compound  space group  system  method  interstitial hydrogen's donor level below the conduction-band bottom, by DD-RSH-CAM [eV]  defect's acceptor level by DD-RSH-CAM, above the valence-band top [eV]  defect's deepest level by DD-RSH-CAM, from the nearer band edge [eV]  formation energy of interstitial H⁺ at the valence-band top, from H2 gas, by DD-RSH-CAM [eV]
Bi$_{2}$SrO$_{2}$F$_{4}$  I4/mmm, tetragonal  point defect H$_\text{i}$  the study of a defect in DD-RSH-CAM (with r²SCAN+rVV10's lattice and size correction)  1.38  4.14  1.38  -2.65